## tetragonal NiBi<sub>2</sub>O<sub>6</sub> (#136), no spin
r²SCAN results
volume: 12.7 Å³ per atom

## Sr4SO3 (P-43m)
B1WC results
volume: 24.2 Å³ per atom